HSE06 predicts that BaAu<sub>2</sub>SiS<sub>4</sub> [No. 23] has a formation energy from the elements of -1.0 eV per atom.
r²SCAN gives CeThC [P4/nmm] a formation energy from the elements of -0.2 eV per atom.
r²SCAN gives GdMg<sub>4</sub>Pd<sub>3</sub>Ag<sub>2</sub> intermetallic [No. 10] a ρ<sub>calc</sub> of 7.30 g/cm3, a ΔE vs. competing phases of 30 meV atom⁻¹, an E<sub>coh</sub> per atom of 3.40 eV per atom and a DOS at the Fermi level of 0.35 per eV per atom.
HSE06 gives barium thorate [No. 140] a calculated energy band gap of 5.1 eV.
PBEsol+DMFT at 600 K with a fixed double counting predicts that α-manganese arsenide [No. 194] (double counting: fixed, kelvin: 600) has a proportion of states on the magnetic ions at the poorer edge of the DMFT band gap, defined as 0 if the gap is absent or set by a broad band of 0.0 % and a mean persistent Mn moment (DMFT) of 3.2 Bohr magnetons.
r²SCAN predicts that magnesium manganese germanide (MgMnGe) [No. 189] has a formation energy from the elements of -0.2 eV per atom.
r²SCAN gives copper indium chloride (CuInCl<sub>4</sub>) [No. 112] a formation energy from the elements of -1.1 eV per atom.
HSE06 gives NaSrCu2F7 [C2/c] a calculated smallest direct band-gap energy E<sub>g</sub>,dir of 4.50 eV.
r²SCAN predicts that Na<sub>2</sub>ICl<sub>3</sub> [No. 166] has a ρ<sub>calc</sub> of 2.76 g/cm3, a ΔE vs. competing phases of 29 meV atom⁻¹ and an E<sub>coh</sub> per atom of 2.65 eV per atom.
r²SCAN gives Nb2Ni2In [Cmmm] (no spin) a formation energy from the elements of -0.2 eV per atom.
a study of an altermagnet's splitting in HSE06 (with r2SCAN's k-mesh correction) predicts that lanthanum silver ruthenium oxide (La<sub>2</sub>AgRuO<sub>6</sub>) [No. 14] (remark: from a coarse k-mesh) has a HSE06-calculated average altermagnetic (AM) splitting of opposite-spin bands of 0.033 eV.
r²SCAN predicts that cobalt manganese sulfide (Co<sub>3</sub>MnS<sub>8</sub>) [No. 148] has a formation energy from the elements of -0.5 eV per atom.
PBE gives SrPtIn<sub>2</sub> intermetallic [No. 63] a V/N of 25 Å3/atom.
PBE predicts that cesium silver telluride (Cs<sub>3</sub>AgTe<sub>2</sub>) [No. 63] has a calculated smallest direct band-gap energy E<sub>g</sub>,dir of 0.89 eV.
r2SCAN+rVV10 predicts that nickel palladium bromide (Ni<sub>2</sub>PdBr<sub>6</sub>) [No. 162] has a maximum local moment m<sub>max</sub> of 1.54 Bohr magnetons, a saturation magnetic polarisation J<sub>s</sub> of 0.00 T and an energy advantage of parallel spin alignment over the best alternative arrangement of -11 meV per magnetic atom.
r²SCAN predicts that CO2 [Pa-3] has a r2SCAN-calculated ε<sub>inf</sub> of 1.94.